Computed values

Within rev-vdW-DF2, MoO₂(C₂H₄)I(ads) → MoO₂I(ads) + C₂H₄(ads) on Mo(110) (remark: this method puts whole depositions too far uphill; a bond is so stretched that an adsorbate may be little more than its pieces) is found to have a ΔrE for separately adsorbed species of -0.41 eV.

N on O's site next to a vacancy of O in Si2N2O (Cmc21) (charge +2, spin 1/2, about Cs symmetry, nucleus: N with 3 Si at 1.70 to 1.73 Å, 2.78 Å from the atom with the most spin, mean of 2 alike) was studied in HSE06 hybrid DFT, where its p-orbital spin population in the atom's PAW sphere equals 0.023 electrons.

A N-on-O substitution in rutile SnO₂ (P4₂/mnm) (charge +3, spin 1, about C1 symmetry, nucleus: Sn with 5 O at 1.97 to 2.07 Å, 2.56 Å from the atom with the most spin) was studied in HSE06 hybrid DFT (remark: this charge is never the stable one), where its integrated spin magnetization in the atom's Voronoi volume equals 0.008 electrons, its local s-channel spin population (PAW-sphere projection) equals -0.003 electrons, its p-orbital spin population in the atom's PAW sphere equals -0.001 electrons, its d-orbital spin population in the atom's PAW sphere equals 0.009 electrons and its f component of the site's PAW-sphere spin magnetisation equals 0.002 electrons.

A Zn atom (bonded to 4 O; to 5 O without the defect; 2.24 Å from the defect) at an O vacancy (charge +2; the missing O was bonded to 2 Ga and 1 Zn; nearest metals Zn at 2.2 Å, Ga at 2.3 Å, Ga at 2.3 Å, Ga at 3.0 Å and Ga at 3.2 Å) in a-InGaZnO (In:Ga:Zn = 1:2:1) was studied in r2SCAN meta-GGA (remark: such values missed their lab check; a learned potential made the glass), where its zinc-67 quadrupolar coupling C_Q equals 28.0 MHz and its quadrupolar asymmetry equals 0.11.

the gas-phase reaction ZrCp2H2 → ZrCp2H + H was studied in ωB97M(2)//PBE0-D3(BJ) (remark: not checked against measurements), where its reaction enthalpy for bond cleavage at 298 K equals 289.6 kJ/mol.

Within DD-PBE0 on HSE06 geometries, the O vacancy in HfSiO₄ (I4₁/amd) (charge -1, spin 1/2, about Cs symmetry, nucleus: Si with 3 O at 1.69 Å, 2.91 Å from the atom with the most spin) (remark: this charge is never the stable one) is found to have an integrated spin magnetization in the atom's Voronoi volume of 0.093 electrons.

a neutral Li atom interacting with a neutral Ge atom in vacuum (lowest electronic state found, relative to the separated-atom limit) was studied in scalar-relativistic CCSD(T) (remark: not checked against measurements), where its two-body interaction energy at 0.7 Å separation equals 79.12 eV, its two-body interaction energy at 0.8 Å separation equals 48.76 eV, its two-body interaction energy at 0.9 Å separation equals 31.32 eV, its two-body interaction energy at 1 Å separation equals 20.91 eV, its two-body interaction energy at 1.1 Å separation equals 14.37 eV and its two-body interaction energy at 1.2 Å separation equals 10.04 eV.

A surface O atom (bonded to 2 Ga, and to Al of the adsorbate; 0.4 Å below the adsorbate-free surface's top heavy atom) beside intact adsorbed AlMe2Cl on pristine surface of amorphous InGaZnO₄ (adsorbed at a surface density of 0.86 × 10¹⁴ per cm²) was studied in PBEsol ΔSCF on r2SCAN+rVV10 geometries (remark: its lab check passed, but had no case like this; one small patch, and a learned potential made the glass; at best metastable, as a reacted form is lower), where its O 1s binding energy (referenced to the vacuum level of the adsorbate-free surface, calibrated to one measured line) equals 537.33 eV and its O 1s BE shift from the substrate signal equals 1.25 eV.